Computed values

* BaNd2CoO5 in Immm: PBEsol+DMFT max. long-lived d moment (PM state) 2.802 μ_B, largest instantaneous d-electron local moment 2.848 μ_B
* tetragonal CsF5Pb2 in I4/mmm, #139, (100)-oriented surface, thickness t = 4.7 Å: HSEsol (remark: doubtful: the cells may differ in a second way, such as a distortion that only some of them made, so their differences needn't come from the stated change) calculated direct band gap 5.774 eV
* HfZrSbAs in P-6m2, (11-20) surface, 7.7 Å film: HSE electronic density of states near the Fermi level (within about 0.2 eV) 0.544 states/eV per atom
* rhombohedral NiPd5 in R32, #155: MEAM (force field) elastic tensor component C44 42.39 GPa, Hill-averaged Poisson ratio 0.369, longitudinal sound velocity vl (polycrystalline) 4.796 km s⁻¹, transverse acoustic velocity vT in polycrystalline form 2.184 km s⁻¹, elastic Debye temperature θD 302.2 K
* Cd3Zn2S4Te in Imm2, neutral Zn vacancy (next to 2 S and 2 Te), 30-atom cell, from the pure elements: GGA-PBEsol E_form 2.2 eV
* rhombohedral F6MgPd in R-3, #148, (10-10)-oriented surface, thickness t = 4.3 Å: r2SCAN+D3(BJ)-ATM surface energy per unit area 0.9 J/m^2
* rhombohedral CuO8Pd4 in R3m, #160: GGA-PBEsol formation energy -0.3 eV/atom
* monoclinic AlAs3In4P2 in Cm, #8: r²SCAN a-axis length 7.270 angstrom, b 4.197 angstrom, length of lattice vector c 17.35 angstrom